{"compound": "GaInLi₃", "system": "(112̄0) slab, about 9 Å thick, with mercury in place of the outermost indium", "method": "r2SCAN meta-GGA", "work function φ [eV]": 3.71}
{"compound": "FeNi", "space_group": "P6̄m2, no. 187", "system": "(112̄0) facet, d_slab = 4.9 Å", "method": "GGA-PBE", "density of states within about 0.2 eV of the Fermi energy [states/eV per atom]": 0.932, "maximum spin magnetic moment on a single atom [μ_B]": 3.034}
{"compound": "CdPbSSe", "space_group": "P6₃mc, no. 186", "method": "GGA-PBE", "remark": "doubtful", "me* [m_0]": 0.17}
{"compound": "Zn₂SiO₄-II", "system": "Zn-site Au, 1 in every 8 substituted", "method": "HSE06@PBE", "remark": "doubtful", "theoretical largest Eg near the Fermi energy [eV]": 1.657, "experiment": "undoped Zn2SiO4 (willemite, R-3): band gap 5.4 eV"}
{"compound": "GaBAs₂", "space_group": "R3m, no. 160", "system": "(112̄0) facet, d_slab = 3.7 Å", "method": "RPBE", "remark": "doubtful: it includes the strain energy of another functional's geometry", "surface energy σ [J m⁻²]": 0.20}
{"compound": "Ge2SeTe", "space_group": "P21/m", "method": "rev-vdW-DF2", "hole effective mass (harmonic mean over directions) [m_0]": 0.310}
{"compound": "ordered Cd₀.₅Zn₀.₅S₀.₅Se₀.₅", "space_group": "P3m1, no. 156", "system": "neutral Se-site vacancy (next to 4 Zn), calculated in a cell of 36 atoms", "method": "GGA-PBE", "average displacement of first-nearest-neighbor atoms away from the defect site [Å]": -0.043, "largest host-atom relaxation distance [Å]": 0.908}
{"compound": "WVO4", "space_group": "Cmmm", "method": "GGA-PBE", "magnetic moment [Bohr magnetons per atom]": 0.35}